Q: What does PBEsol+DMFT give for MnBeSe₂ (No. 122) (on the lattice of MgBeSe2)?
A: The highest long-lived on-site d-electron moment in the paramagnetic (PM) phase is 4.821 μB and the maximum short-time (τ = 0) d-shell moment is 4.840 μB.

Task: estimate the PBEsol+DMFT result for V4ZnC2As (P-6m2) (+0.75% uniaxial strain along [11-20]).
Answer: highest long-lived on-site d-electron moment in the paramagnetic (PM) phase 0.140 μB, maximum short-time (τ = 0) d-shell moment 1.815 μB and quasiparticle mass enhancement 1.220

Q: What does PBEsol+DMFT give for CoPS (No. 29)?
A: The highest long-lived on-site d-electron moment in the paramagnetic (PM) phase is 0.031 μB and the maximum short-time (τ = 0) d-shell moment is 1.311 μB.

Q: What does PBEsol+DMFT give for CuC₄N₆ (No. 136) (on the lattice of MnC4N6)?
A: The highest long-lived on-site d-electron moment in the paramagnetic (PM) phase is 0.740 μB and the maximum short-time (τ = 0) d-shell moment is 0.891 μB.

Task: estimate the PBEsol+DMFT result for Mg2RhAl3 (R-3m) (at 10 GPa).
Answer: highest long-lived on-site d-electron moment in the paramagnetic (PM) phase 0.024 μB, maximum short-time (τ = 0) d-shell moment 1.026 μB and quasiparticle mass enhancement 1.017

Task: estimate the PBEsol+DMFT result for InGa2TiP4 (P-42m) (on the lattice of InGa2AlP4).
Answer: highest long-lived on-site d-electron moment in the paramagnetic (PM) phase 0.682 μB, maximum short-time (τ = 0) d-shell moment 1.631 μB and quasiparticle mass enhancement 1.675

Task: estimate the PBEsol+DMFT result for CoNiV₂Sb₄ (No. 164).
Answer: highest long-lived on-site d-electron moment in the paramagnetic (PM) phase 0.700 μB, maximum short-time (τ = 0) d-shell moment 2.119 μB and quasiparticle mass enhancement 1.536

Task: estimate the PBEsol+DMFT result for PbMn₂Cl₆ (No. 162) (+2% uniaxial strain along [0001]).
Answer: highest long-lived on-site d-electron moment in the paramagnetic (PM) phase 4.849 μB and maximum short-time (τ = 0) d-shell moment 4.864 μB

Q: What does PBEsol+DMFT give for Ca₂CrSbO₆ (No. 12)?
A: The highest long-lived on-site d-electron moment in the paramagnetic (PM) phase is 2.927 μB and the maximum short-time (τ = 0) d-shell moment is 3.064 μB.

Task: estimate the PBEsol+DMFT result for Ta₄RhFe₃ (No. 123).
Answer: highest long-lived on-site d-electron moment in the paramagnetic (PM) phase 1.106 μB, maximum short-time (τ = 0) d-shell moment 1.952 μB and quasiparticle mass enhancement 2.352

Task: estimate the PBEsol+DMFT result for CaCuFeGe₂ (No. 119) (remark: not the ground state).
Answer: highest long-lived on-site d-electron moment in the paramagnetic (PM) phase 1.447 μB, maximum short-time (τ = 0) d-shell moment 2.123 μB and quasiparticle mass enhancement 2.876

Q: What does PBEsol+DMFT give for Li₂MnSiSe₄ (No. 121)?
A: The highest long-lived on-site d-electron moment in the paramagnetic (PM) phase is 4.788 μB and the maximum short-time (τ = 0) d-shell moment is 4.810 μB.

Task: estimate the PBEsol+DMFT result for PtNi₄ (No. 87).
Answer: highest long-lived on-site d-electron moment in the paramagnetic (PM) phase 0.314 μB, maximum short-time (τ = 0) d-shell moment 1.049 μB and quasiparticle mass enhancement 2.011

Q: What does PBEsol+DMFT give for LaScPd2InGa (P2/m)?
A: The highest long-lived on-site d-electron moment in the paramagnetic (PM) phase is 0.001 μB, the maximum short-time (τ = 0) d-shell moment is 0.750 μB and the quasiparticle mass enhancement is 1.005.

Q: What does PBEsol+DMFT give for Cu₃InSe₆ (No. 65)?
A: The highest long-lived on-site d-electron moment in the paramagnetic (PM) phase is 0.007 μB, the maximum short-time (τ = 0) d-shell moment is 0.301 μB and the quasiparticle mass enhancement is 1.001.

Task: estimate the PBEsol+DMFT result for Sc₃Hf₂TaCo₆ (No. 65) (on the lattice of Sc3Hf2TaIr6).
Answer: highest long-lived on-site d-electron moment in the paramagnetic (PM) phase 0.452 μB, maximum short-time (τ = 0) d-shell moment 1.499 μB and quasiparticle mass enhancement 1.673

Task: estimate the PBEsol+DMFT result for YNb₂Ru₃ (No. 123).
Answer: highest long-lived on-site d-electron moment in the paramagnetic (PM) phase 0.135 μB, maximum short-time (τ = 0) d-shell moment 1.705 μB and quasiparticle mass enhancement 1.147

Task: estimate the PBEsol+DMFT result for FeNi5Au2N2 (I4/mmm).
Answer: highest long-lived on-site d-electron moment in the paramagnetic (PM) phase 2.563 μB and maximum short-time (τ = 0) d-shell moment 2.781 μB

Task: estimate the PBEsol+DMFT result for Fe4Ni5 (I4/m) (at 15 GPa).
Answer: highest long-lived on-site d-electron moment in the paramagnetic (PM) phase 1.650 μB and maximum short-time (τ = 0) d-shell moment 2.277 μB

Task: estimate the PBEsol+DMFT result for Ti4Ir2Co4NiPtAl4 (I-42m).
Answer: highest long-lived on-site d-electron moment in the paramagnetic (PM) phase 0.761 μB, maximum short-time (τ = 0) d-shell moment 1.561 μB and quasiparticle mass enhancement 2.094

Task: estimate the PBEsol+DMFT result for Zr3Ru3Si2Ge (P-62m) (P-62m order with 50% unlike pairs).
Answer: highest long-lived on-site d-electron moment in the paramagnetic (PM) phase 0.101 μB, maximum short-time (τ = 0) d-shell moment 1.490 μB and quasiparticle mass enhancement 1.086

Q: What does PBEsol+DMFT give for V₃B₄ (No. 71)?
A: The highest long-lived on-site d-electron moment in the paramagnetic (PM) phase is 0.092 μB, the maximum short-time (τ = 0) d-shell moment is 1.763 μB and the quasiparticle mass enhancement is 1.182.

Task: estimate the PBEsol+DMFT result for Hf₄FeGa (No. 124).
Answer: highest long-lived on-site d-electron moment in the paramagnetic (PM) phase 0.150 μB, maximum short-time (τ = 0) d-shell moment 1.718 μB and quasiparticle mass enhancement 1.048

Task: estimate the PBEsol+DMFT result for Ni₃In₂Se₂ (No. 166) (+1% biaxial strain in the (0001) plane).
Answer: highest long-lived on-site d-electron moment in the paramagnetic (PM) phase 0.067 μB, maximum short-time (τ = 0) d-shell moment 0.982 μB and quasiparticle mass enhancement 1.310

Q: What does PBEsol+DMFT give for FeO (No. 194)?
A: The highest long-lived on-site d-electron moment in the paramagnetic (PM) phase is 3.831 μB and the maximum short-time (τ = 0) d-shell moment is 3.853 μB.

Q: What does PBEsol+DMFT give for CoPdAu₂Sn₄ (No. 12) (-2.4% biaxial strain in the (100) plane, other dimensions held)?
A: The highest long-lived on-site d-electron moment in the paramagnetic (PM) phase is 0.242 μB, the maximum short-time (τ = 0) d-shell moment is 1.358 μB and the quasiparticle mass enhancement is 1.198.

Q: What does PBEsol+DMFT give for Ni₅Cu (No. 187)?
A: The highest long-lived on-site d-electron moment in the paramagnetic (PM) phase is 0.328 μB, the maximum short-time (τ = 0) d-shell moment is 1.039 μB and the quasiparticle mass enhancement is 2.261.

Q: What does PBEsol+DMFT give for WNi7 (P-6m2) (+3% uniaxial strain along [1-100])?
A: The highest long-lived on-site d-electron moment in the paramagnetic (PM) phase is 0.314 μB, the maximum short-time (τ = 0) d-shell moment is 1.049 μB and the quasiparticle mass enhancement is 1.676.

Task: estimate the PBEsol+DMFT result for TiCoIrAg (No. 93).
Answer: highest long-lived on-site d-electron moment in the paramagnetic (PM) phase 0.801 μB, maximum short-time (τ = 0) d-shell moment 1.597 μB and quasiparticle mass enhancement 2.103

Task: estimate the PBEsol+DMFT result for Fe₂CoNi (No. 123).
Answer: highest long-lived on-site d-electron moment in the paramagnetic (PM) phase 1.881 μB and maximum short-time (τ = 0) d-shell moment 2.405 μB

Q: What does PBEsol+DMFT give for MnCo7 (P-6m2)?
A: The highest long-lived on-site d-electron moment in the paramagnetic (PM) phase is 1.550 μB, the maximum short-time (τ = 0) d-shell moment is 2.533 μB and the quasiparticle mass enhancement is 1.986.

Task: estimate the PBEsol+DMFT result for RbMnBi (No. 129).
Answer: highest long-lived on-site d-electron moment in the paramagnetic (PM) phase 4.749 μB and maximum short-time (τ = 0) d-shell moment 4.777 μB